First-principles data

At the PET-OMat-S (machine-learned potential) level, Sn2GeSi [R3m, no. 160] shows a bulk modulus B_0 of 44 GPa.
According to SevenNet-l3i5 (machine-learned potential), LaYTaNbO8 [P2, no. 3] has a bulk modulus B_0 of 130 GPa.
At the PBE level, ZnHfO3 [R3c] shows a bulk modulus B_0 of 189 GPa.
According to MACE-MPA-0 (machine-learned potential), Ti2AlGaO6 [R3] has a bulk modulus B_0 of 180 GPa.
At the PET-MAD-S 1.6+D3(BJ) (machine-learned potential) level, SnGe2N4 [P21/m, no. 11] shows a bulk modulus B_0 of 164 GPa.
At the PET-OMAD-S (machine-learned potential) level, YNb2V4Sn6 [C222, no. 21] shows a bulk modulus B_0 of 123 GPa.
According to PBEsol, Nb2WMo [Cmmm, no. 65] has a bulk modulus B_0 of 242 GPa.
According to PET-OMat-S (machine-learned potential), TaMnGe4 [C2/m, no. 12] has a bulk modulus B_0 of 100 GPa.
At the SevenNet-0 (machine-learned potential) level, Pd3PtGe4 [Pm] shows a bulk modulus B_0 of 109 GPa.
At the PBE level, GaAlN2 [Pmn21, no. 31] shows a bulk modulus B_0 of 183 GPa.
At the PBE level, Sn3SiO8 [P2/m, no. 10] shows a bulk modulus B_0 of 192 GPa.
According to MACE-MPA-0+D3(BJ) (machine-learned potential), BaSrZr2O6 [Cmcm] has a bulk modulus B_0 of 150 GPa.
At the SevenNet-0 (machine-learned potential) level, In2ScGaAl4O12 [P1, no. 1] shows a bulk modulus B_0 of 109 GPa.
At the SevenNet-0 (machine-learned potential) level, Ba3Sn2RuO9 [P-3m1, no. 164] shows a bulk modulus B_0 of 137 GPa.
At the SevenNet-0 (machine-learned potential) level, IrPtGe2 [Pmn21, no. 31] shows a bulk modulus B_0 of 140 GPa.
At the PET-OMat-S (machine-learned potential) level, Si4Sn3Ge [Fmm2, no. 42] shows a bulk modulus B_0 of 57 GPa.